First-principles data

Task: estimate the r2SCAN meta-GGA result for KGeTaO5 (P21/c, #14).
Answer: magnetic moment 0.00 μB/atom

Task: estimate the r2SCAN meta-GGA result for AgVOF4 (P21/c, #14).
Answer: shear modulus 12 GPa and Young's modulus 31 GPa

Task: estimate the r2SCAN meta-GGA result for a Sc5HfTaN8(011) slab (Immm, #71).
Answer: surface energy 2.35 J/m2

Q: What does r2SCAN meta-GGA give for Mg3Co4ZnGe3Sb (P4/nmm, #129)?
A: The bulk modulus is 92 GPa.

Task: estimate the r²SCANh result for Sr8CrSn7O24 (P-1).
Answer: volume 12.9 Å³/atom

Q: What does r2SCAN meta-GGA give for a LiIrPd3Zn3(01-12) slab (R-3m, #166)?
A: The surface energy is 1.75 J/m2.

Task: estimate the r2SCAN meta-GGA result for a Sc2WRe3(10-12) slab (P63/mmc, #194).
Answer: work function 3.80 eV

Task: estimate the r2SCAN meta-GGA result for Hf2Zr2TiC4N (C2/m, #12).
Answer: volume 12.1 Å³/atom